Relaxed structures from a DFT study of Al(N(CH3)2)2Cp adsorbed on Al-terminated D023-ZrAl3(110)

They can include metastable forms and reference structures, such as a clean host or a free molecule. Learned potentials proposed many of the starting structures, and made any amorphous part.

A slab (Al111C9H17N2Zr30), relaxed in rev-vdW-DF2 with the first 80 atoms held:
169
Lattice="16.5987 0 0 -7.5872 14.7631 0 0 0 25" pbc="T T F"
Al 8.299 0 6
Al 15.389 0.738 6
Al 5.881 1.476 6
Al 12.971 2.215 6
Al 3.462 2.953 6
Al 10.552 3.691 6
Al 1.044 4.429 6
Al 8.134 5.167 6
Al -1.375 5.905 6
Al 5.715 6.643 6
Al -3.794 7.382 6
Al 3.296 8.12 6
Al 10.386 8.858 6
Al 0.878 9.596 6
Al 7.968 10.334 6
Al -1.541 11.072 6
Al 5.549 11.81 6
Al -3.959 12.549 6
Al 3.131 13.287 6
Al -6.378 14.025 6
Al 3.546 0.37 7.417
Zr 10.692 1.2 7.417
Zr 1.07 1.753 7.417
Al 8.216 2.583 7.417
Al -1.292 3.323 7.417
Zr 5.854 4.153 7.417
Zr 12.831 4.705 7.417
Al 3.379 5.535 7.417
Al 10.47 6.275 7.417
Zr 1.017 7.105 7.417
Zr 7.994 7.658 7.417
Al -1.458 8.488 7.417
Al 5.633 9.228 7.417
Zr -3.82 10.058 7.417
Zr 3.157 10.611 7.417
Al 10.303 11.441 7.417
Al 0.796 12.181 7.417
Zr 7.942 13.011 7.417
Zr -1.68 13.563 7.417
Al 5.466 14.393 7.417
Al 8.299 0 8.834
Al 15.389 0.738 8.834
Al 5.881 1.476 8.834
Al 12.971 2.215 8.834
Al 3.462 2.953 8.834
Al 10.552 3.691 8.834
Al 1.044 4.429 8.834
Al 8.134 5.167 8.834
Al -1.375 5.905 8.834
Al 5.715 6.643 8.834
Al -3.794 7.382 8.834
Al 3.296 8.12 8.834
Al 10.386 8.858 8.834
Al 0.878 9.596 8.834
Al 7.968 10.334 8.834
Al -1.541 11.072 8.834
Al 5.549 11.81 8.834
Al -3.959 12.549 8.834
Al 3.131 13.287 8.834
Al -6.378 14.025 8.834
Zr 3.488 0.276 10.25
Al 10.634 1.106 10.25
Al 1.127 1.846 10.25
Zr 8.273 2.676 10.25
Zr -1.349 3.229 10.25
Al 5.797 4.059 10.25
Al 12.889 4.799 10.25
Zr 3.436 5.629 10.25
Zr 10.413 6.182 10.25
Al 0.96 7.012 10.25
Al 8.051 7.752 10.25
Zr -1.401 8.582 10.25
Zr 5.576 9.134 10.25
Al -3.877 9.964 10.25
Al 3.214 10.704 10.25
Zr 10.36 11.534 10.25
Zr 0.738 12.087 10.25
Al 7.885 12.917 10.25
Al -1.623 13.657 10.25
Zr 5.523 14.487 10.25
Al 8.297 0.009 11.545
Al 1.053 4.431 11.545
Al 5.88 1.482 11.625
Al 3.468 2.954 11.624
Al -1.382 5.906 11.576
Al -3.795 7.385 11.581
Al 10.385 8.857 11.582
Al 7.968 10.332 11.583
Al 5.553 11.811 11.581
Al 3.134 13.281 11.576
Al 15.375 0.746 11.717
Al 12.992 2.205 11.716
Al 10.54 3.696 11.714
Al 8.138 5.147 11.712
Al 5.695 6.638 11.712
Al 3.306 8.112 11.714
Al 0.859 9.611 11.716
Al -1.528 11.063 11.717
Al -3.973 12.568 11.725
Al -6.355 14.021 11.724
Zr 10.708 1.175 13.035
Zr 1.067 1.778 13.047
Zr 12.831 4.718 13.044
Zr 0.987 7.108 13.035
Zr 7.984 7.642 13.043
Zr 3.168 10.616 13.044
Zr -1.656 13.573 13.047
Zr 5.852 4.149 13.146
Zr -3.831 10.058 13.051
Zr 7.947 13 13.051
Al 8.276 2.62 13.327
Al 3.385 5.606 13.33
Al 3.562 0.397 13.43
Al -1.369 3.233 13.401
Al 10.408 6.183 13.426
Al -1.423 8.577 13.405
Al 5.578 9.131 13.426
Al 10.358 11.531 13.414
Al 0.752 12.07 13.401
Al 5.529 14.465 13.405
Al 0.951 4.454 14.155
Al -1.404 5.922 14.222
Al 12.788 7.386 14.228
Al 10.372 8.858 14.227
Al 7.974 10.321 14.228
Al 5.561 11.797 14.228
Al 3.16 13.269 14.222
Al 0.778 14.692 14.155
Al 6.02 1.417 14.39
Al 3.348 3.046 14.387
Al 10.547 3.673 14.532
Al 3.281 8.107 14.532
Al 15.39 0.743 14.556
Al 12.977 2.204 14.554
Al 8.146 5.13 14.612
Al 5.675 6.638 14.614
Al 0.865 9.597 14.554
Al -1.537 11.075 14.557
Al -3.957 12.591 14.556
Al -6.341 14.046 14.556
Al 5.511 3.592 16.04
H 8.214 2.546 16.235
H 3.312 5.498 16.247
N 6.234 1.755 16.388
N 3.548 3.378 16.387
H 8.132 0.823 16.675
H 3.078 1.322 16.74
H 1.832 4.609 16.683
H 4.647 0.368 16.762
C 7.644 1.808 16.818
C 2.931 4.644 16.825
H 8.925 6.662 16.821
H 6.605 8.043 16.829
C 7.942 6.242 17.032
C 6.706 6.977 17.032
C 5.599 0.689 17.197
C 2.907 2.308 17.183
H 1.814 2.465 17.184
H -1.332 14.564 17.202
C 7.68 4.952 17.478
C 5.699 6.131 17.483
H 8.435 4.195 17.666
C 6.251 4.804 17.698
H 4.674 6.433 17.675
H 7.714 2.055 17.893
H 3.115 4.814 17.902
H 5.439 1.008 18.242
H 3.259 2.309 18.23
H 5.858 4.142 18.481

A slab (Al111C9H17N2Zr30), relaxed in rev-vdW-DF2 with the first 80 atoms held:
169
Lattice="16.5987 0 0 -7.5872 14.7631 0 0 0 25" pbc="T T F"
Al 8.299 0 6
Al 15.389 0.738 6
Al 5.881 1.476 6
Al 12.971 2.215 6
Al 3.462 2.953 6
Al 10.552 3.691 6
Al 1.044 4.429 6
Al 8.134 5.167 6
Al -1.375 5.905 6
Al 5.715 6.643 6
Al -3.794 7.382 6
Al 3.296 8.12 6
Al 10.386 8.858 6
Al 0.878 9.596 6
Al 7.968 10.334 6
Al -1.541 11.072 6
Al 5.549 11.81 6
Al -3.959 12.549 6
Al 3.131 13.287 6
Al -6.378 14.025 6
Al 3.546 0.37 7.417
Zr 10.692 1.2 7.417
Zr 1.07 1.753 7.417
Al 8.216 2.583 7.417
Al -1.292 3.323 7.417
Zr 5.854 4.153 7.417
Zr 12.831 4.705 7.417
Al 3.379 5.535 7.417
Al 10.47 6.275 7.417
Zr 1.017 7.105 7.417
Zr 7.994 7.658 7.417
Al -1.458 8.488 7.417
Al 5.633 9.228 7.417
Zr -3.82 10.058 7.417
Zr 3.157 10.611 7.417
Al 10.303 11.441 7.417
Al 0.796 12.181 7.417
Zr 7.942 13.011 7.417
Zr -1.68 13.563 7.417
Al 5.466 14.393 7.417
Al 8.299 0 8.834
Al 15.389 0.738 8.834
Al 5.881 1.476 8.834
Al 12.971 2.215 8.834
Al 3.462 2.953 8.834
Al 10.552 3.691 8.834
Al 1.044 4.429 8.834
Al 8.134 5.167 8.834
Al -1.375 5.905 8.834
Al 5.715 6.643 8.834
Al -3.794 7.382 8.834
Al 3.296 8.12 8.834
Al 10.386 8.858 8.834
Al 0.878 9.596 8.834
Al 7.968 10.334 8.834
Al -1.541 11.072 8.834
Al 5.549 11.81 8.834
Al -3.959 12.549 8.834
Al 3.131 13.287 8.834
Al -6.378 14.025 8.834
Zr 3.488 0.276 10.25
Al 10.634 1.106 10.25
Al 1.127 1.846 10.25
Zr 8.273 2.676 10.25
Zr -1.349 3.229 10.25
Al 5.797 4.059 10.25
Al 12.889 4.799 10.25
Zr 3.436 5.629 10.25
Zr 10.413 6.182 10.25
Al 0.96 7.012 10.25
Al 8.051 7.752 10.25
Zr -1.401 8.582 10.25
Zr 5.576 9.134 10.25
Al -3.877 9.964 10.25
Al 3.214 10.704 10.25
Zr 10.36 11.534 10.25
Zr 0.738 12.087 10.25
Al 7.885 12.917 10.25
Al -1.623 13.657 10.25
Zr 5.523 14.487 10.25
Al 8.294 0.004 11.607
Al 5.887 1.473 11.606
Al 3.47 2.951 11.583
Al 1.043 4.428 11.576
Al -1.381 5.902 11.581
Al -3.794 7.384 11.587
Al 10.389 8.859 11.588
Al 7.968 10.327 11.581
Al 5.549 11.809 11.576
Al 3.126 13.293 11.583
Al 15.357 0.755 11.715
Al 12.98 2.209 11.718
Al 10.533 3.701 11.722
Al 8.152 5.154 11.722
Al 5.705 6.649 11.718
Al 3.326 8.098 11.715
Al 0.887 9.587 11.675
Al -1.521 11.076 11.716
Al -3.966 12.569 11.717
Al -6.39 14.03 11.675
Zr 10.682 1.185 13.048
Zr 1.06 1.784 13.03
Zr 5.846 4.137 13.048
Zr 1.018 7.067 13.032
Zr 3.19 10.616 13.03
Zr 7.907 12.994 13.032
Zr 12.832 4.72 13.051
Zr 8.006 7.665 13.051
Zr -3.811 10.075 13.075
Zr -1.679 13.564 13.156
Al 3.469 0.291 13.351
Al 8.24 2.62 13.356
Al -1.349 3.253 13.401
Al 3.43 5.604 13.402
Al 10.423 6.198 13.404
Al -1.398 8.554 13.401
Al 5.597 9.145 13.401
Al 10.335 11.526 13.404
Al 0.76 12.075 13.356
Al 5.504 14.47 13.401
Al 3.457 2.953 14.227
Al 1.042 4.426 14.229
Al -1.377 5.904 14.23
Al -3.79 7.395 14.237
Al 10.396 8.868 14.237
Al 7.968 10.332 14.23
Al 5.547 11.807 14.229
Al 3.135 13.282 14.225
Al 5.853 1.472 14.321
Al 0.723 14.733 14.326
Al 0.948 9.538 14.424
Al -6.462 14.062 14.425
Al 15.361 0.756 14.543
Al 10.522 3.692 14.549
Al 8.149 5.141 14.549
Al 3.325 8.102 14.543
Al 12.968 2.21 14.551
Al 5.712 6.639 14.552
Al -1.483 10.995 14.614
Al -4.055 12.571 14.618
Al -1.897 13.199 16.142
H 3.551 0.377 16.308
H 0.795 12.116 16.339
H 9.2 1.522 16.555
H 6.906 2.946 16.566
N -1.188 11.367 16.579
N -3.853 13.032 16.58
C 8.218 1.133 16.819
C 6.997 1.893 16.83
H 0.701 10.441 16.931
H -5.51 14.337 16.901
H -2.787 10.022 17.004
C 0.226 11.441 16.993
C -4.403 14.343 16.97
H -4.362 11.015 17.055
C 5.989 1.093 17.342
C 0.362 14.635 17.327
C -1.828 10.337 17.428
H 4.976 1.425 17.547
H -1.181 9.442 17.461
C -4.5 12.025 17.451
H -5.588 12.215 17.478
H 1.109 13.871 17.52
C -1.065 14.525 17.603
H 0.312 11.781 18.041
H -4.141 14.584 18.017
H -1.979 10.69 18.463
H -4.119 12.071 18.487
H -1.42 13.943 18.467

A slab (Al111C9H17N2Zr30), relaxed in rev-vdW-DF2 with the first 80 atoms held:
169
Lattice="16.5987 0 0 -7.5872 14.7631 0 0 0 25" pbc="T T F"
Al 8.299 0 6
Al 15.389 0.738 6
Al 5.881 1.476 6
Al 12.971 2.215 6
Al 3.462 2.953 6
Al 10.552 3.691 6
Al 1.044 4.429 6
Al 8.134 5.167 6
Al -1.375 5.905 6
Al 5.715 6.643 6
Al -3.794 7.382 6
Al 3.296 8.12 6
Al 10.386 8.858 6
Al 0.878 9.596 6
Al 7.968 10.334 6
Al -1.541 11.072 6
Al 5.549 11.81 6
Al -3.959 12.549 6
Al 3.131 13.287 6
Al -6.378 14.025 6
Al 3.546 0.37 7.417
Zr 10.692 1.2 7.417
Zr 1.07 1.753 7.417
Al 8.216 2.583 7.417
Al -1.292 3.323 7.417
Zr 5.854 4.153 7.417
Zr 12.831 4.705 7.417
Al 3.379 5.535 7.417
Al 10.47 6.275 7.417
Zr 1.017 7.105 7.417
Zr 7.994 7.658 7.417
Al -1.458 8.488 7.417
Al 5.633 9.228 7.417
Zr -3.82 10.058 7.417
Zr 3.157 10.611 7.417
Al 10.303 11.441 7.417
Al 0.796 12.181 7.417
Zr 7.942 13.011 7.417
Zr -1.68 13.563 7.417
Al 5.466 14.393 7.417
Al 8.299 0 8.834
Al 15.389 0.738 8.834
Al 5.881 1.476 8.834
Al 12.971 2.215 8.834
Al 3.462 2.953 8.834
Al 10.552 3.691 8.834
Al 1.044 4.429 8.834
Al 8.134 5.167 8.834
Al -1.375 5.905 8.834
Al 5.715 6.643 8.834
Al -3.794 7.382 8.834
Al 3.296 8.12 8.834
Al 10.386 8.858 8.834
Al 0.878 9.596 8.834
Al 7.968 10.334 8.834
Al -1.541 11.072 8.834
Al 5.549 11.81 8.834
Al -3.959 12.549 8.834
Al 3.131 13.287 8.834
Al -6.378 14.025 8.834
Zr 3.488 0.276 10.25
Al 10.634 1.106 10.25
Al 1.127 1.846 10.25
Zr 8.273 2.676 10.25
Zr -1.349 3.229 10.25
Al 5.797 4.059 10.25
Al 12.889 4.799 10.25
Zr 3.436 5.629 10.25
Zr 10.413 6.182 10.25
Al 0.96 7.012 10.25
Al 8.051 7.752 10.25
Zr -1.401 8.582 10.25
Zr 5.576 9.134 10.25
Al -3.877 9.964 10.25
Al 3.214 10.704 10.25
Zr 10.36 11.534 10.25
Zr 0.738 12.087 10.25
Al 7.885 12.917 10.25
Al -1.623 13.657 10.25
Zr 5.523 14.487 10.25
Al 1.046 4.426 11.538
Al 8.306 0.001 11.578
Al 5.882 1.484 11.564
Al -1.374 5.896 11.579
Al 12.803 7.382 11.577
Al 10.38 8.855 11.58
Al 7.963 10.337 11.586
Al 5.549 11.814 11.585
Al 3.135 13.288 11.585
Al 15.375 0.748 11.726
Al 12.978 2.211 11.721
Al 3.458 2.953 11.652
Al 10.526 3.7 11.714
Al 8.137 5.161 11.717
Al 5.689 6.65 11.73
Al 3.311 8.105 11.729
Al 0.867 9.601 11.722
Al -1.51 11.05 11.718
Al -3.943 12.539 11.668
Al -6.356 14.019 11.712
Zr 12.805 4.733 13.015
Zr -3.82 10.025 13.034
Zr -1.641 13.571 13.026
Zr 10.688 1.206 13.058
Zr 1.07 1.75 13.065
Zr 5.836 4.136 13.061
Zr 0.997 7.079 13.056
Zr 7.985 7.675 13.052
Zr 3.172 10.625 13.054
Zr 7.96 13.017 13.064
Al -1.408 3.199 13.313
Al 3.52 0.297 13.351
Al 8.26 2.666 13.392
Al 3.388 5.549 13.419
Al 10.399 6.209 13.39
Al -1.413 8.552 13.421
Al 5.58 9.154 13.423
Al 10.373 11.526 13.439
Al 0.769 12.105 13.411
Al 5.551 14.548 13.409
Al 0.953 4.402 14.145
Al 8.32 0.005 14.224
Al 5.899 1.472 14.191
Al -1.416 5.873 14.235
Al 12.792 7.367 14.223
Al 10.38 8.858 14.227
Al 7.976 10.352 14.233
Al 5.569 11.839 14.231
Al 3.157 13.303 14.234
Al -3.882 12.505 14.413
Al 3.448 2.915 14.463
Al 10.506 3.726 14.538
Al 8.122 5.165 14.545
Al -1.511 11.059 14.545
Al 5.674 6.638 14.56
Al 3.297 8.094 14.559
Al 0.874 9.596 14.551
Al 15.457 0.68 14.692
Al 12.888 2.34 14.715
Al -6.308 14.006 14.659
Al 1.342 1.643 16.083
N 3.009 2.754 16.449
H -3.816 14.466 16.423
C 13.844 2.271 16.545
H 1.702 4.455 16.509
C 15.049 1.292 16.597
N -5.94 14.449 16.59
H 4.638 1.42 16.818
C 14.431 3.577 16.92
C 2.581 4.047 17.036
H 13.851 4.503 16.96
H 3.388 4.798 16.961
H -4.498 12.979 17.132
H 8.661 13.896 17.102
C -4.603 14.081 17.084
H 14.797 0.415 17.21
H 13.012 1.984 17.22
C -0.328 2.093 17.172
C -0.854 3.489 17.236
C 4.159 2.3 17.264
H 4.92 3.099 17.314
C -6.919 13.793 17.489
H -0.267 4.342 17.584
H 9.906 12.714 17.557
H 2.304 3.923 18.098
H -4.434 14.469 18.105
H -0.068 1.756 18.202
H 3.848 2.053 18.294
H -6.878 14.22 18.506
